Ru at the Σ3 (112)[1-10] symmetric tilt grain boundary in fcc Cu, 1.6 solute atoms per nm² | RPBE (remark: the same calculation in r2SCAN missed its lab check) | segregation energy at the most favorable segregation site, referenced to the lowest-energy bulk Cu site (negative means segregation is favorable): -0.03 eV